Simulation summary

Calculations on an In atom (bonded to 5 O at 2.03 to 2.47 Å) in low-density amorphous InGaZnO4 (5.24 g/cm³) (quenched sample no. 6, free of defects) with LAK on r2SCAN geometries (remark: such values missed their lab check, which had only other elements; a learned potential made the glass) yield a ¹¹⁵In quadrupole coupling C_Q (eQV_zz/h) of 224 MHz.